Computed values

intermetallic Li2PdPb in F-43m was studied in r2SCAN, where its E_form equals -0.47 eV atom⁻¹.
the cesium silver americium chloride Cs2AgAmCl6 in Fm-3m was studied in r2SCAN+rVV10, where its calculated energy band gap equals 0.42 eV.
Within r2SCAN+rVV10, Cs3Pr2NdSe6 in C2/m is found to have a hole effective mass along a of 0.57 m_0, a m_h* (∥ b) of 0.58 m_0 and a m_h* (⊥ ab plane) of 3.3 m_0.
intermetallic LaPt3 in R-3m was studied in r2SCAN, where its density of electronic states at ε_F equals 0.80 per eV per atom.
intermetallic Ca5LaGa6 in Cmmm was studied in r2SCAN, where its volume per atom equals 24.8 Å3/atom.
Within r2SCAN shifted to the HSE06 gap, La4Al2O9 in P21/c is found to have a direct absorption onset at α = 1 μm⁻¹ of 6.03 eV, a calculated excess of the optical onset over the energy gap of 0.32 eV, a direct absorption onset at α = 10 μm⁻¹ of 6.46 eV, a direct optical absorption coefficient α at λ = 589 nm of 0.00 per μm and an ideal solar conversion efficiency of a 0.5 micron thick PV cell without phonon-assisted absorption of 0.0 %.
Within r2SCAN, Ca2Ir in C2/m is found to have an ε_2 at 0.5 eV excluding the intraband (Drude) term of 27, an ε_2 at 0.75 eV excluding the intraband (Drude) term of 33, an ε_2 at 1 eV excluding the intraband (Drude) term of 25, an ε_2 at 1.25 eV excluding the intraband (Drude) term of 16, an ε_2 at 1.5 eV excluding the intraband (Drude) term of 17 and an ε_2 at 2 eV excluding the intraband (Drude) term of 13.
Within r2SCAN, SrPb3 in Pm-3m is found to have an average QTAIM atomic volume of Sr of 20.2 Å^3 and an average QTAIM atomic volume of Pb of 35.0 Å^3.